crystal  symmetry  method  result
LiV(PO4)F  P-1  r2SCAN+U  mean on site force constant (Li) 51 N/m; mean on site force constant (V) 365 N/m; mean on site force constant (P) 990 N/m; mean on site force constant (O) 347 N/m; mean on site force constant (F) 139 N/m
BaBiCuSe3  P2_1/m, monoclinic  r2SCAN+rVV10  mean on site force constant (Ba) 65 N/m; mean on site force constant (Bi) 87 N/m; mean on site force constant (Cu) 40 N/m; mean on site force constant (Se) 80 N/m
FeOF  Pmn21  r2SCAN+U  mean on site force constant (Fe) 276 N/m; mean on site force constant (O) 241 N/m; mean on site force constant (F) 94 N/m
C6H8N2  P2_1/c, monoclinic  r2SCAN+rVV10  mean on site force constant (C) 802 N/m; mean on site force constant (H) 225 N/m; mean on site force constant (N) 594 N/m
CuGePS  R3m, rhombohedral  r2SCAN  mean on site force constant (Cu) 88 N/m; mean on site force constant (Ge) 206 N/m; mean on site force constant (P) 189 N/m; mean on site force constant (S) 167 N/m
ordered BaTe0.5S0.5  P6_3/mmc, hexagonal  r2SCAN+rVV10  mean on site force constant (Ba) 63 N/m; mean on site force constant (Te) 60 N/m; mean on site force constant (S) 53 N/m
Ca4P2Te  I-42d, tetragonal  r2SCAN+rVV10  mean on site force constant (Ca) 76 N/m; mean on site force constant (P) 86 N/m; mean on site force constant (Te) 95 N/m
CoCsScSe3  Cmcm, orthorhombic  r2SCAN+rVV10  mean on site force constant (Cs) 32 N/m; mean on site force constant (Co) 132 N/m; mean on site force constant (Sc) 102 N/m; mean on site force constant (Se) 108 N/m
AlInMoO6  P4_2nm, tetragonal  r2SCAN  mean on site force constant (In) 270 N/m; mean on site force constant (Al) 262 N/m; mean on site force constant (Mo) 566 N/m; mean on site force constant (O) 238 N/m
MgNd2O6Ru  P2_1/c, monoclinic  r2SCAN  mean on site force constant (Nd) 191 N/m; mean on site force constant (Mg) 182 N/m; mean on site force constant (Ru) 525 N/m; mean on site force constant (O) 175 N/m
SnMoO2  P2/c  r2SCAN+U+rVV10  mean on site force constant (Sn) 79 N/m; mean on site force constant (Mo) 339 N/m; mean on site force constant (O) 175 N/m
AuBaTe3Y  P2_1/m, monoclinic  r2SCAN+rVV10  mean on site force constant (Ba) 62 N/m; mean on site force constant (Y) 98 N/m; mean on site force constant (Au) 31 N/m; mean on site force constant (Te) 83 N/m